DFT results

rev-vdW-DF2 predicts that cyclo-CH2CH2CH2CH2CH2CH2CH2CH_ads at the Ir(100) surface has a minimum adsorbate–surface C–Ir distance of 2.14 Å, a minimum adsorbate–surface H–Ir distance of 1.93 Å, a longest intra-adsorbate C-C bond length of 1.54 Å and an intramolecular C–H bond length of the adsorbed species of 1.17 Å.